Calculated properties

With r²SCAN, we obtain for CdTiWO6 (space group P-31c) an enthalpy of formation of -2.47 eV per atom.
Calculations on Mn3Ag2 (space group I4/mmm) with optB86b-vdW (remark: doubtful) yield an enthalpy of formation of 0.21 eV per atom.
Calculations on Zr4C2PSe (space group P-6m2) with HSE yield an enthalpy of formation of -1.33 eV per atom.
Calculations on Bi2GeN (space group P6_3/mmc) with vdW-DF2 (remark: doubtful: it includes the strain energy of another functional's geometry) yield an enthalpy of formation of 0.72 eV per atom.
With HSE, we obtain for LiPbCoH6 (space group P3m1) (remark: doubtful: it includes the strain energy of another functional's geometry) an enthalpy of formation of -0.02 eV per atom.
Calculations on Ca2ScO3F (space group P4/nmm) with r²SCAN yield an enthalpy of formation of -3.56 eV per atom.
Calculations on Cs3K3Bi2 (space group P3m1) with HSE yield an enthalpy of formation of -0.42 eV per atom.
With vdW-DF2, we obtain for Zr3SiO8 (space group I-42m) an enthalpy of formation of -3.59 eV per atom.
With WC, we obtain for VCu (space group P4/mmm) an enthalpy of formation of 0.10 eV per atom.
With GGA-PBEsol, we obtain for Co5Ni3 (space group Cmmm) an enthalpy of formation of 0.01 eV per atom.
Calculations on Ag2ZnAsSeS3 (space group Cc) with WC (remark: doubtful: it includes the strain energy of another functional's geometry) yield an enthalpy of formation of -0.15 eV per atom.
With BLYP, we obtain for PtIrNi2Al4 (space group Pmm2) an enthalpy of formation of -0.81 eV per atom.
Calculations on Fe10Si (space group C2/m) (spins ferromagnetic) with r²SCAN (remark: doubtful) yield an enthalpy of formation of -0.10 eV per atom.
Calculations on HfZr3Ti3Ga (space group P3m1) with r²SCAN yield an enthalpy of formation of -0.06 eV per atom.
Calculations on RhIn3 (space group Cmcm) with r²SCAN yield an enthalpy of formation of -0.34 eV per atom.
With N12, we obtain for ZnSnSeTe (space group P3m1) (remark: doubtful: it includes the strain energy of another functional's geometry) an enthalpy of formation of -0.30 eV per atom.
Calculations on MnIrCoGe (space group F-43m) with r2SCAN-L yield an enthalpy of formation of -0.28 eV per atom.
Calculations on Co2Pt2Cu3 (space group I4mm) with PET-OMat-S (machine-learned potential) yield an enthalpy of formation of 0.00 eV per atom.
With rMS-RPBEl, we obtain for Ag4Ge (space group P4/nbm) (remark: doubtful: it includes the strain energy of another functional's geometry) an enthalpy of formation of 0.12 eV per atom.
Calculations on Fe3Au2 (space group P4/mmm) with SCAN+rVV10 (remark: doubtful: it includes the strain energy of another functional's geometry) yield an enthalpy of formation of -0.01 eV per atom.
Calculations on Ba2CoLiN (space group P4/mmm) with HSE yield an enthalpy of formation of -0.02 eV per atom.
Calculations on Ga3BN2P2 (space group P3m1) with SevenNet-l3i5 (machine-learned potential) yield an enthalpy of formation of -0.22 eV per atom.
With GGA-PBEsol, we obtain for Mn3CdO4 (space group Pmmm) (remark: not the ground state) an enthalpy of formation of -1.15 eV per atom.
With optB88-vdW, we obtain for PbMn2F6 (space group P-31m) (spins ferromagnetic) an enthalpy of formation of -2.59 eV per atom.